1. Ge4Se3S [Pm]: r²SCAN-L (remark: doubtful: it includes the strain energy of another functional's geometry) formation energy from the elements -0.24 eV/atom
2. CSi₅ [P3m1, no. 156]: PET-MAD-S 1.6 (machine-learned potential) formation energy from the elements 0.26 eV/atom
3. K₅Li₃O₄ [P4̄3m, no. 215]: PBEsol formation energy from the elements -1.08 eV/atom
4. ScMnNi4 [F-43m]: PBEsol formation energy from the elements -0.30 eV/atom
5. Mg4SSeTe2 [R3m]: PET-OMat-S (machine-learned potential) formation energy from the elements -1.06 eV/atom
6. CuIrSnS₄ [Imma, no. 74]: PBEsol formation energy from the elements -0.51 eV/atom
7. Na₃PTe₄ [I4̄3m, no. 217]: SevenNet-l3i5 (machine-learned potential) formation energy from the elements -0.55 eV/atom
8. NaCdP [F4̄3m, no. 216]: SOGGA formation energy from the elements -0.23 eV/atom